Computed values

1. monoclinic CdPO2F [P2_1/m]: rev-vdW-DF2 m_h* (harmonic average over directions) 1.517 m₀
2. rhombohedral MgIn2HfO6 [R-3]: DFT (PBEsol) m_h* (harmonic average over directions) 1.635 m₀, polycrystalline Poisson's ratio ν (Hill average) 0.273, polycrystalline longitudinal sound velocity 5.749 km s⁻¹, shear sound speed (polycrystalline) 3.213 km s⁻¹, Debye temperature from elastic constants 460.6 K
3. tetragonal Nb9AsO25 [P4/n], -1.5% uniaxial strain along [110]: r2SCAN meta-GGA m_h* (harmonic average over directions) 3.787 m₀, elastic strain energy 2.096 meV atom⁻¹, uniaxial stress (+ tensile, − compressive) -3.308 GPa
4. triclinic C14H4Br10 [P-1]: r²SCAN+D3(BJ) m_h* (harmonic average over directions) 1.966 m₀
5. cubic double perovskite strontium aluminum niobate, +3% biaxial strain in the (001) plane, other dimensions held: LAK (remark: doubtful) m_h* (harmonic average over directions) 1.242 m₀
6. CsLaS2 [R-3m], -0.8% biaxial strain in the (11-20) plane: DFT (PBEsol) (remark: doubtful) m_h* (harmonic average over directions) 0.888 m₀
7. tetragonal Ca2VO4 [I-42d], spins ferromagnetic: r2SCAN meta-GGA m_h* (harmonic average over directions) 2.576 m₀, largest atomic spin magnetic moment 0.901 μ_B, median optical transition energy 7.608 eV
8. triclinic manganese fluorotitanate [P-1], -1% biaxial strain in the (010) plane: HSE12s (remark: doubtful) m_h* (harmonic average over directions) 1.839 m₀